A pair made of an O-for-N substitution and a Ga-site vacancy in gallium nitride (charge +1, spin 3/2, about Cs symmetry, nucleus: Ga with 4 N at 1.93 to 1.95 Å, 1.94 Å from the atom with the most spin, mean of 2 alike) was studied in DD-PBE0 on HSE06 geometries (remark: a state with opposed spins is lower; the ground state is unsure), where its ⁶⁹Ga quadrupolar coupling constant CQ equals 12.2 MHz and its Voronoi spin population of the atom equals -0.004 electrons.